First-principles data

[r²SCAN+rVV10] bare cubic TaN(100), distorted, reaction [C2H5O]* + HfCl4 → Cl* + [C2H5O]HfCl3 at a full inhibitor layer of ethanol (bound by EtOH → C2H5O* + ½ H2; 7.8 per nm²), less one molecule per cell,, 1.54 nm² periodic slab model (remark: an unconfirmed saddle; the ideal slab's distortion is peculiar to this cell): transition-state Bader charge of the reacting Ta atom = 2.17 e, transition-state Bader charge of the reacting O atom = -1.21 e, transition-state Bader charge of the reacting Hf atom = 2.40 e, transition-state Bader charge of the reacting Cl atom = -0.60 e